Q: What does r²SCAN give for Se on C's site in 4H-SiC [P63mc] (on the 2b site with 4 Si neighbours at a mean 1.88 Å) (remark: this charge state isn't settled)?
A: The Bader charge of the Se atom (defect charge +2) is -1.55 e and the Bader charge of the Se atom (defect charge 0) is -1.50 e.

Q: What does r2SCAN+rVV10 give for Se_S in tungstenite (tungsten disulfide) [P6_3/mmc]?
A: The Bader charge of the Se atom (defect charge 0) is -0.51 e.

Task: estimate the r²SCAN result for Se_N in w-aluminum nitride (remark: may be far off, from a poor partition).
Answer: Bader charge of the Se atom (defect charge +1) -1.68 e

Task: estimate the r²SCAN result for Se_O in o-hafnium oxide [Pca2_1] (site 4a, local environment Hf: 3, O: 1, mean bond length at the site 2.21 Å) (remark: this charge state isn't settled; may be far off, from a poor partition).
Answer: Bader charge of the Se atom (defect charge -1) -1.08 e, Bader charge of the Se atom (defect charge -2) -1.06 e, Bader charge of the Se atom (defect charge -3) -1.11 e and Bader charge of the Se atom (defect charge -4) -1.08 e

Q: What does r2SCAN+rVV10 give for Se_N in hexagonal boron nitride?
A: The Bader charge of the Se atom (defect charge +1) is -1.06 e, the Bader charge of the Se atom (defect charge 0) is -1.08 e and the Bader charge of the Se atom (defect charge -1) is -0.98 e.